PET-OMat-S (machine-learned potential) predicts that NbAuAl2 (P4/mmm) (+2% biaxial strain in the (100) plane, other dimensions held) (remark: without LO-TO splitting) has a highest zone-center phonon of 293 cm⁻¹.
r²SCAN predicts that MgHgZn2Se4 (I-42m) has a hole mass (harmonic mean over directions) of 0.312 m_e.